DFT results

1. ordered Sc0.125Ga0.5Al0.375N in No. 6: LDA electron effective mass m* 0.26 m_e
2. MgGe2O5 in P-1: r²SCAN electron effective mass m* 0.33 m_e
3. ordered Sn0.25Ge0.25Si0.5O2 in No. 65, (001)-plane biaxial strain: +1.6%: GGA-PBE electron effective mass m* 0.28 m_e
4. ordered In0.5Ga0.25Al0.25P in No. 82, (100)-plane biaxial strain: +2%: revTPSS electron effective mass m* 0.11 m_e
5. ordered AlP0.6As0.4 in No. 160: GGA-PBE electron effective mass m* 0.33 m_e
6. Ga5BP6 in Cm: GGA-PBE electron effective mass m* 0.31 m_e
7. PbCd2SSe2 in No. 164: GLLB-SC electron effective mass m* 0.22 m_e
8. ordered GaSe0.75S0.25 in No. 6: PBE+D3(BJ) electron effective mass m* 0.13 m_e